Simulation summary

Formula & Symmetry & Method & avg. m$_{h}$* [m0] \\
\hline
cubic Ac$_{2}$NiMnO$_{6}$ & Fm-3m & r2SCAN+U, averaged at 300 K & 0.69 \\
monoclinic Sr(OH)$_{2}$·H$_{2}$O & Cm & r2SCAN+rVV10, averaged at 300 K & 6.98 \\